Computed values

| Crystal | System | Method | Vertical ionization potential [eV] | IE_ad [eV] |
|---|---|---|---|---|
| gaseous c-C5F8 | name: octafluorocyclopentene | PBE0-D3(BJ)//ωB97X-D3(BJ) | 11.40 | 10.85 |